Calculated properties

- excess oxygen atom in a-Ti42C17N41, single cell, highest saddle point on the lowest-barrier percolation path, Ti neighbors at 1.88, 2.00 and 2.01 Å: DFT-r2SCAN (remark: a learned potential made the glass; no mode is imaginary here, as the unstable one also moves the host) lowest of the three O vibrational frequencies with host atoms fixed 241 1/cm, O local vibrational mode (LVM) frequency (middle of three, fixed host) 515 1/cm, wavenumber of the highest of three localised oxygen modes in a rigid host 620 1/cm
- gaseous SnCl3(NiPr2), name: trichloro(diisopropylamido)tin: binary-encounter-Bethe (BEB) theory on G0W0 levels//ωB97X-D3(BJ) (remark: not checked against measurements) total electron-impact ionization cross section Q_ion(70 eV) 33.0 Å², total electron-impact ionization cross section Q_ion(100 eV) 31.8 Å², total electron-impact ionization cross section Q_ion(200 eV) 24.7 Å², total electron-impact ionization cross section Q_ion(500 eV) 14.3 Å², total electron-impact ionization cross section Q_ion(1000 eV) 8.57 Å²
- the aqueous cleavage of the Si-N bond of SiF3-NHSiH3 (a cluster model of silicon nitride) by OH⁻, 4 further explicit waters, etchant at 1 mol/L, associative path: LC-ωPBE-D3(BJ)/SMD//B3LYP-D4 (remark: this method missed its lab check; in ωB97M-V/SMD it lies below a neighboring minimum, so is no barrier from that side) free energy of the H-transfer transition state TS3 relative to the isolated reactants at 25 °C -26.8 kJ/mol, Gibbs free energy change at 25 °C on going from the separated reactants to transition state 4 (breaking of the Si-N bond) -37.7 kJ/mol
- bare Re(0001) surface, ordered monolayer of the thiol C8H18S (R-SH → RS* + ½ H2, R = octyl), grafting density 3.81 molecules/nm², 1 per simulation cell: optB88-vdW on rev-vdW-DF2 geometries (remark: not checked against measurements) ΔE_rxn per molecule (vs uncoated surface + gas, negative if favourable) -2.89 eV